First-principles data

Task: estimate the PBE0 result for F on O's site next to F on O's site in MgO [Fm-3m].
Answer: trap level Et − Ev (2+/0) 6.37 eV

Task: estimate the DFT-r2SCAN result for a pair made of Ge substituting for In and C substituting for O (Ge_In–C_O) in bixbyite In2O3 (remark: the host may rearrange around C_O–Ge_In(+5); C_O–Ge_In(+5) may not be converged).
Answer: trap level Et − Ev (5+/3+) 0.66 eV